DFT results

Calculations on Cu₃Pt₅ (#123) with DFT (PBEsol) yield a density of electronic states g(E) within roughly 0.2 eV on either side of the Fermi level of 1.181 states/eV per atom, a shear modulus (VRH average) of 73.09 GPa, a VRH Young's modulus of 199.2 GPa, an elastic stiffness coefficient c11 of 386.9 GPa, an elastic stiffness coefficient c12 of 157.9 GPa and an elastic stiffness coefficient c13 of 207.4 GPa.
With HSE06 hybrid DFT, we obtain for HTT La₂NiO₄ (+3% uniaxial strain along [001]) (remark: not the ground state) a net magnetic moment μ of 0.29 μB per atom.